Al1 In5 N6 in Cmmm, #65 | LDA | calculated bandgap energy: 0.34 eV